Simulation summary

Li2PdZn [F-43m], wavelength: 633, thickness: 10
functional: DFT-PBE
chroma C*: 10
share of sunlight that a flat surface absorbs: 23 %
share of daylight that a film 10 nm thick passes: 45 %
width of the hyperbolic range of photon energy: 0.00 eV

ZnSc₃C₄ [Immm], wavelength: 633, thickness: 10
functional: DFT-PBE
chroma C*: 6
share of sunlight that a flat surface absorbs: 53 %
share of daylight that a film 10 nm thick passes: 36 %
width of the hyperbolic range of photon energy: 0.00 eV

thallium antimonide (TlSb) [Fm3̄m], wavelength: 633, thickness: 10
functional: DFT-PBEsol
chroma C*: 1
share of sunlight that a flat surface absorbs: 10 %
transmittance of daylight through a film 10 nm thick: 22 %
width of the hyperbolic range of photon energy: 0.00 eV
contrast of the reflectance between polarisations at 633 nm: 0 points

TiTlS₂ [R3̄m], wavelength: 633, thickness: 10
functional: DFT-r2SCAN
chroma C*: 17
share of sunlight that a flat surface absorbs: 57 %
share of daylight that a film 10 nm thick passes: 55 %
width of the hyperbolic range of photon energy: 0.26 eV

AlWTi₂ [Fm3̄m], wavelength: 633, thickness: 10
functional: DFT-r2SCAN
chroma C*: 3
share of sunlight that a flat surface absorbs: 42 %
share of daylight that a film 10 nm thick passes: 19 %
width of the hyperbolic range of photon energy: 0.00 eV

AlScTe [P4/nmm], wavelength: 800, thickness: 10
functional: DFT-PBEsol
chroma C*: 4
share of sunlight that a flat surface absorbs: 45 %
transmittance of daylight through a film 10 nm thick: 25 %
width of the hyperbolic range of photon energy: 0.00 eV
contrast of the reflectance between polarisations at 800 nm: 11 points

SnIn₂ZnPt₂ [P4̄m2], wavelength: 633, thickness: 10
functional: DFT-r2SCAN
chroma C*: 28
share of sunlight that a flat surface absorbs: 25 %
transmittance of daylight through a film 10 nm thick: 49 %
width of the hyperbolic range of photon energy: 0.00 eV
contrast of the reflectance between polarisations at 633 nm: 4 points

CsPd5CdS2 [P4/mmm], wavelength: 633, thickness: 10
functional: DFT-PBEsol
chroma C*: 14
share of sunlight that a flat surface absorbs: 46 %
transmittance of daylight through a film 10 nm thick: 32 %
width of the hyperbolic range of photon energy: 0.00 eV
contrast of the reflectance between polarisations at 633 nm: 24 points

Pd2Sn [P63/mmc], wavelength: 633, thickness: 10
functional: DFT-PBE
chroma C*: 5
share of sunlight that a flat surface absorbs: 38 %
share of daylight that a film 10 nm thick passes: 34 %
width of the hyperbolic range of photon energy: 0.20 eV

CdSb₇As [Cm], wavelength: 633, thickness: 10
functional: r2SCAN+rVV10
chroma C*: 5
share of sunlight that a flat surface absorbs: 34 %
transmittance of daylight through a film 10 nm thick: 10 %
width of the hyperbolic range of photon energy: 0.00 eV
contrast of the reflectance between polarisations at 633 nm: 11 points
mean absorption of a small sphere in water from 400 to 700 nm: 7.3 μm² per μm³

CaPd2Al3 [P6/mmm], wavelength: 633, thickness: 10
functional: DFT-PBE
chroma C*: 12
share of sunlight that a flat surface absorbs: 34 %
transmittance of daylight through a film 10 nm thick: 41 %
width of the hyperbolic range of photon energy: 0.00 eV
contrast of the reflectance between polarisations at 633 nm: 1 points

Y2Tl2C [P-3m1], wavelength: 633, thickness: 10
functional: r2SCAN+rVV10
chroma C*: 7
share of sunlight that a flat surface absorbs: 44 %
transmittance of daylight through a film 10 nm thick: 28 %
width of the hyperbolic range of photon energy: 0.12 eV
contrast of the reflectance between polarisations at 633 nm: 4 points

Mg₂CaSi₃ [P6/mmm], wavelength: 250, thickness: 10
functional: DFT-PBEsol
chroma C*: 7
share of sunlight that a flat surface absorbs: 30 %
share of daylight that a film 10 nm thick passes: 26 %
width of the hyperbolic range of photon energy: 0.00 eV

Au₄Ca₂Ba [Immm], wavelength: 633, thickness: 10
functional: DFT-PBE
chroma C*: 10
share of sunlight that a flat surface absorbs: 45 %
transmittance of daylight through a film 10 nm thick: 41 %
width of the hyperbolic range of photon energy: 0.00 eV
contrast of the reflectance between polarisations at 633 nm: 29 points

AlCd₄Sr [Cmmm], wavelength: 532, thickness: 10
functional: DFT-PBEsol
chroma C*: 1
share of sunlight that a flat surface absorbs: 29 %
transmittance of daylight through a film 10 nm thick: 18 %
width of the hyperbolic range of photon energy: 0.00 eV
contrast of the reflectance between polarisations at 532 nm: 10 points

BeW₂B [Amm2], wavelength: 633, thickness: 10
functional: DFT-r2SCAN
chroma C*: 2
share of sunlight that a flat surface absorbs: 40 %
share of daylight that a film 10 nm thick passes: 28 %
width of the hyperbolic range of photon energy: 0.00 eV

PdCa₃Sr [Pm3̄m], wavelength: 633, thickness: 10
functional: DFT-PBEsol
chroma C*: 18
share of sunlight that a flat surface absorbs: 35 %
transmittance of daylight through a film 10 nm thick: 54 %
width of the hyperbolic range of photon energy: 0.00 eV
contrast of the reflectance between polarisations at 633 nm: 0 points
mean absorption of a small sphere in water from 400 to 700 nm: 54.3 μm² per μm³

BeZrP [P4/nmm], wavelength: 633, thickness: 10
functional: DFT-PBEsol
chroma C*: 2
share of sunlight that a flat surface absorbs: 39 %
transmittance of daylight through a film 10 nm thick: 18 %
width of the hyperbolic range of photon energy: 0.00 eV
contrast of the reflectance between polarisations at 633 nm: 5 points
mean absorption of a small sphere in water from 400 to 700 nm: 13.5 μm² per μm³

Sn₅Li₂ [P4/mbm], wavelength: 633, thickness: 10
functional: r2SCAN+rVV10
chroma C*: 1
share of sunlight that a flat surface absorbs: 13 %
transmittance of daylight through a film 10 nm thick: 18 %
width of the hyperbolic range of photon energy: 0.00 eV
contrast of the reflectance between polarisations at 633 nm: 6 points

RuMg₂Y₂ [I4/mmm], wavelength: 633, thickness: 10
functional: DFT-r2SCAN
chroma C*: 2
share of sunlight that a flat surface absorbs: 39 %
share of daylight that a film 10 nm thick passes: 24 %
width of the hyperbolic range of photon energy: 0.00 eV

PtSbS [P2₁3], wavelength: 950, thickness: 200
functional: DFT-r2SCAN
chroma C*: 5
share of sunlight that a flat surface absorbs: 53 %
transmittance of daylight through a film 200 nm thick: 0.0 %
width of the hyperbolic range of photon energy: 0.00 eV
contrast of the reflectance between polarisations at 950 nm: 0 points

Pt5InP [P4/mmm], wavelength: 633, thickness: 10
functional: DFT-r2SCAN
chroma C*: 0.00
share of sunlight that a flat surface absorbs: 41 %
transmittance of daylight through a film 10 nm thick: 16 %
width of the hyperbolic range of photon energy: 0.00 eV
contrast of the reflectance between polarisations at 633 nm: 1 points

BiPtBa [P6̄m2], wavelength: 633, thickness: 10
functional: DFT-PBEsol
chroma C*: 15
share of sunlight that a flat surface absorbs: 53 %
transmittance of daylight through a film 10 nm thick: 48 %
width of the hyperbolic range of photon energy: 0.00 eV
contrast of the reflectance between polarisations at 633 nm: 31 points
mean absorption of a small sphere in water from 400 to 700 nm: 19.8 μm² per μm³

Th2CdTe [Fm-3m], wavelength: 633, thickness: 10
functional: DFT-PBEsol
chroma C*: 11
share of sunlight that a flat surface absorbs: 30 %
transmittance of daylight through a film 10 nm thick: 27 %
width of the hyperbolic range of photon energy: 0.00 eV
contrast of the reflectance between polarisations at 633 nm: 0 points